DFT results

K2Mg2Si2O7 in #162, neutral point defect Va_Mg, 39-atom cell, chemical potentials of the pure elements by r2SCAN+D3(BJ) → formation energy 10.2 eV
Ca4RhAu3 in #166, neutral point defect Va_Au (8-fold site), 32-atom cell, chemical potentials of the pure elements by HSE06 (remark: doubtful: it includes the strain energy of another functional's geometry) → formation energy 1.1 eV
ordered GaTe0.25Se0.75 in #31, neutral point defect Va_Se (site 1 of 3), 32-atom cell, chemical potentials of the pure elements by rVV10 → formation energy 2.7 eV
MgLa2Al in #123, neutral point defect La_Al, 32-atom cell, chemical potentials of the pure elements by PET-OMat-S (machine-learned potential) → formation energy 1.1 eV
Hf6TiC5N2 in #8, neutral point defect Va_N (next to 6 Hf), 42-atom cell, chemical potentials of the pure elements by r²SCAN (remark: doubtful) → formation energy 3.6 eV
Ba8RhPtAg2 in #10, neutral point defect Va_Ag, 24-atom cell, chemical potentials of the pure elements by GGA-PBEsol → formation energy 0.2 eV
Ge8S3Se4Te in #6, neutral point defect Va_Se (site 4 of 4), 32-atom cell, chemical potentials of the pure elements by HSE06 (remark: doubtful: it includes the strain energy of another functional's geometry) → formation energy 2.3 eV
ZrRuFeSn in F-43m, neutral Sn vacancy, 32-atom cell, from the pure elements by GGA-PBEsol → formation energy 5.4 eV